the (221)[1-10] symmetric tilt grain boundary in C11b WSi2 by r²SCAN (remark: not checked against measurements) -> interfacial work of separation 3.30 J m-2
MoO2Cl* → MoO2* + Cl* on the Si-terminated tetragonal MoSi2(112) surface by r²SCAN+rVV10//rev-vdW-DF2 (remark: the same calculation in rev-vdW-DF2 missed its lab check; the surface itself rearranges) -> energy barrier for the surface reaction from the adsorbed initial state 0.42 eV
biaxially strained (+1.5%) clean Si(001)-(2×1), reaction Ga (adatom) + Si (top layer) → Ga (top layer) + Si (adatom) (an adatom's exchange into the top layer), 2.44 nm² supercell by r²SCAN+rVV10 (remark: a bare dimer is flat rather than buckled in some state; its electronic state is in doubt; on this stretched face a flat dimer may be lower) -> ΔZPE‡ -0.02 eV
scandium trialuminide (space group Pm-3m), vacancy-mediated Ge diffusion, occupying the Al lattice site, associated with a missing Al atom by RPBE on r²SCAN geometries (remark: not checked against measurements) -> solute–vacancy binding energy (positive = attractive) 0.24 eV
amorphous In-Ga-Zn-O (In:Ga:Zn = 4:2:3), In atom (bonded to 5 O; 3.51 Å from the defect) at an O vacancy holding one H (charge +1; as H on metal; the missing O was bonded to 1 In, 1 Ga and 1 Zn; nearest metals Ga at 1.8 Å, In at 2.1 Å, Zn at 2.4 Å, In at 3.2 Å and Zn at 3.3 Å) by r²SCAN (remark: not checked against measurements; a learned potential made the glass; without the cell's charged background, about 0.2 eV higher per unit of positive charge; with the core hole its sign may differ) -> initial-state contribution to the In 1s binding energy shift from the average over In atoms in the defect-free film -0.04 eV, In 1s binding energy shift without final-state effects, relative to the same atom in the absence of the defect 0.14 eV
gas-phase reaction S(OiPr)2 → SH(OiPr) + Me2CO by transition-state theory on r²SCAN-D4//PBE0-D3(BJ) (remark: not checked against measurements) -> log10(k∞/s⁻¹) at 200 °C -6.6, log10(k∞/s⁻¹) at 300 °C -3.0, log10(k∞/s⁻¹) at 400 °C -0.5
gaseous zirconium tetraiodide (ZrI4), Zr atom (bonded to 4 I), one molecule in free space by PBEsol ΔSCF on r²SCAN+rVV10 geometries (remark: its lab check passed, but lacked some of these elements; less sure for a transition metal in a compound) -> ΔEB(Zr 3d5/2) relative to Zr bound to 4 Cl in ZrCl4(g) -1.23 eV
(110) surface of rutile (P42/mnm) TiO2, with water at a chemical potential of -1.0 eV from a free molecule's energy at 0 K, lowest termination found by r²SCAN+rVV10 (remark: this method missed its lab check) -> surface energy 0.71 J/m²
amorphous InGaZnO4 with a surface OH density of 6.9 nm⁻², Cl atom (bonded to Zn, and to Zn of the surface) of intact adsorbed ZnCl2, 0.86 nm⁻² coverage by r²SCAN ΔSCF on r²SCAN+rVV10 geometries (remark: its lab check passed, but had no case like this; one small patch, and a learned potential made the glass; the surface is metastable, as it has a lower form; a bond of the surface opens) -> Cl 2p3/2 BE (vs. E_vac of the adsorbate-free surface, one-point calibration to experiment) 203.94 eV
Si(100)-(2×1):F with one F per dimer atom, etch step F2(g) → F (on a further Si and a further Si) + F (on the site's neighbour Si), with the surface's Si-Si parted (the first reaction of F2 near the Si-Si back bond of (*Si)2(*SiF)SiF; biaxially strained by +2%), cell area 1.23 nm² by HSE06-D3(BJ)//r²SCAN+rVV10 (remark: not checked against measurements) -> ΔE_rxn from isolated reactants to product -5.71 eV
w-Zn0.67Mg0.33O:Be with Be at 16.7% of cation sites, unstressed, one Zn24Mg16Be8O48 SQS, uniform polarity inversion across the flat-layer hexagonal state by r²SCAN+rVV10 (remark: this method missed its lab check; real films switch at far lower fields) -> intrinsic coercive field from the maximum slope of the switching path, forward 15.8 MV/cm, theoretical intrinsic coercivity from the steepest slope of the polarization-reversal path, backward 15.8 MV/cm
polar orthorhombic Hf0.5Zr0.5O2 (space group 29) with a cation-site Ce fraction of 18.8%, 0 GPa, one Hf13Zr13Ce6O64 quasirandom supercell, lowest of the unconstrained ferroelectric switching paths found, 32 formula units by r²SCAN+rVV10 (remark: not checked against measurements) -> polarization switching barrier 19.5 meV per formula unit